Computed values

tetragonal SrTiO$_3$(001), SrO-ended, hydroxylated and restructured, bearing OH bridged between two Sr as well as lattice OH, with 0.8 HCl nm⁻² adsorbed, reaction HCl(g) → HCl(surface, split or whole), 1.21 nm² supercell; HSE06//r2SCAN+rVV10 (remark: not checked against measurements; a rebuilt layer, which a real surface needn't reach); average ΔE of reaction over the coverage range from zero to the present coverage -1.88 eV
initially bare rutile GeO2(110), after replacing 5.6 O per nm² by 2 Cl each, reaction O(surface) + 2 HCl(g) → 2 Cl(surface) + H2O(g), 1.07 nm² cell; r2SCAN+rVV10 (remark: not checked against measurements; a rebuilt layer, which a real surface needn't reach; sensitive to the slab's thickness); average ΔE of reaction over the coverage range from zero to the present coverage -0.56 eV; avg. reaction energy, initial coverage 3.7 nm⁻², final coverage as stated -0.06 eV
F-covered Au(111) at a coverage of 10.3 F atoms/nm², starting from the clean surface, reaction HF(g) → F(surface) + 1/2 H2(g), 0.87 nm² supercell; RPBE//r2SCAN+rVV10 (remark: r2SCAN+rVV10 missed its lab check; a rebuilt layer, which a real surface needn't reach); average ΔE of reaction over the coverage range from zero to the present coverage 1.37 eV
initially bare CoSi2(111), ending in a Si-Co-Si trilayer, after adsorbing 8.2 O per nm², reaction O(g) → O(surface), 1.10 nm² cell; rev-vdW-DF2//r2SCAN+rVV10 (remark: not checked against measurements; a rebuilt layer, which a real surface needn't reach); average ΔE of reaction over the coverage range from zero to the present coverage -6.74 eV
initially bare Cu(100), after adsorbing 11.8 F per nm², reaction 1/2 F2(g) → F(surface), 1.01 nm² cell; rev-vdW-DF2//r2SCAN+rVV10 (remark: r2SCAN+rVV10 missed its lab check; a rebuilt layer, which a real surface needn't reach); average ΔE of reaction over the coverage range from zero to the present coverage -2.74 eV; avg. reaction energy, initial coverage 7.9 nm⁻², final coverage as stated -2.43 eV
Br-covered Pd(111) at a coverage of 11.4 Br atoms/nm², starting from the clean surface, reaction Br(g) → Br(surface), 0.79 nm² supercell; rev-vdW-DF2//r2SCAN+rVV10 (remark: r2SCAN+rVV10 missed its lab check; a rebuilt layer, which a real surface needn't reach; its electronic state is in doubt; r2SCAN+rVV10's magnetism here may be an artefact); average ΔE of reaction over the coverage range from zero to the present coverage -2.38 eV
diamond(111), with one H on each top C atom, after replacing 4.6 H per nm² by F, reaction H(surface) + HF(g) → F(surface) + H2(g), 0.88 nm² cell; RPBE//r2SCAN+rVV10 (remark: r2SCAN+rVV10 missed its lab check on metals); average ΔE of reaction over the coverage range from zero to the present coverage 0.88 eV; avg. reaction energy, initial coverage 1.1 nm⁻², final coverage as stated 0.89 eV
β-Ga$_2$O$_3$(010), fluorinated and reconstructed, carrying terminal plus bridging F after substitution of 0.7 O per nm² by 2 F apiece, reaction O(surface) + F2(g) → 2 F(surface) + 1/2 O2(g), 1.37 nm² supercell; rev-vdW-DF2//r2SCAN+rVV10 (remark: not checked against measurements; a rebuilt layer, which a real surface needn't reach); average ΔE of reaction over the coverage range from zero to the present coverage -3.69 eV
clean p(2×2)-reconstructed Si(100) surface with asymmetric (buckled) dimers after uptake of 13.5 I atoms/nm², reaction 1/2 I2(g) → I(surface), 1.18 nm² supercell; (RPA+rSE)@PBEsol//r2SCAN+rVV10 (remark: r2SCAN+rVV10 missed its lab check on metals; a rebuilt layer, which a real surface needn't reach); average ΔE of reaction over the coverage range from zero to the present coverage -1.04 eV
HF/fluorinated anatase TiO$_2$(001) at 3.1 HF per nm², with 4.7 terminal F per nm², reaction HF(g) → HF(surface, split or whole), 1.28 nm² supercell; r2SCAN+rVV10 (remark: not checked against measurements; a rebuilt layer, which a real surface needn't reach); average ΔE of reaction over the coverage range from zero to the present coverage -1.35 eV; avg. reaction energy, initial coverage 1.6 nm⁻², final coverage as stated -1.35 eV
initially bare GaN(10-10), after adsorbing 12.2 H per nm², reaction 1/2 H2(g) → H(surface), 0.99 nm² cell; HSE06//r2SCAN+rVV10 (remark: not checked against measurements); average ΔE of reaction over the coverage range from zero to the present coverage -0.94 eV; avg. reaction energy, initial coverage 8.1 nm⁻², final coverage as stated -0.88 eV
O-covered Rh(111) at a coverage of 1.3 O atoms/nm², starting from the clean surface, reaction 1/2 O2(g) → O(surface), 0.75 nm² supercell; rev-vdW-DF2//r2SCAN+rVV10 (remark: r2SCAN+rVV10 missed its lab check; its electronic state is in doubt; r2SCAN+rVV10's magnetism here may be an artefact); average ΔE of reaction over the coverage range from zero to the present coverage -2.21 eV
initially bare Ru(10-10), after adsorbing 17.4 F per nm², reaction 1/2 F2(g) → F(surface), 0.92 nm² cell; RPBE//r2SCAN+rVV10 (remark: r2SCAN+rVV10 missed its lab check; a rebuilt layer, which a real surface needn't reach; its electronic state is in doubt; r2SCAN+rVV10's magnetism here may be an artefact); average ΔE of reaction over the coverage range from zero to the present coverage -2.42 eV; avg. reaction energy, initial coverage 13.1 nm⁻², final coverage as stated -1.90 eV
initially clean NiAl(110) after adsorption of 13.0 N atoms per nm², reaction 1/2 N2(g) → N(surface), 0.92 nm² supercell; RPBE//r2SCAN+rVV10 (remark: r2SCAN+rVV10 missed its lab check; a rebuilt layer, which a real surface needn't reach; its electronic state is in doubt; r2SCAN+rVV10's magnetism here may be an artefact); average ΔE of reaction over the coverage range from zero to the present coverage -0.13 eV; avg. reaction energy, initial coverage 8.7 nm⁻², final coverage as stated -0.42 eV
initially bare α-Al$_2$O$_3$(1-102) slab carrying 12.3 adsorbed HF per nm², reaction HF(g) → HF(surface, split or whole), 1.22 nm² supercell; HSE06//r2SCAN+rVV10 (remark: not checked against measurements; a rebuilt layer, which a real surface needn't reach); average ΔE of reaction over the coverage range from zero to the present coverage -1.52 eV; avg. reaction energy, initial coverage 8.2 nm⁻², final coverage as stated -0.70 eV
β-Si$_3$N$_4$(10-10) with surface densities of 4.5 nm⁻² NH$_2$ and 4.5 nm⁻² NH, following replacement of 4.5 nm⁻² NH$_2$ with Br, reaction NH2(surface) + 1/2 Br2(g) → Br(surface) + 1/2 N2(g) + H2(g), 1.32 nm² supercell; RPBE//r2SCAN+rVV10 (remark: not checked against measurements); average ΔE of reaction over the coverage range from zero to the present coverage 0.32 eV